compound	space group	system	functional	average DOS within approximately ±0.4 eV of the Fermi level [states/eV per atom]
Li3SrNb4O12	Im-3	P substituting for O, 1 in 24	DFT-HSE06	0.072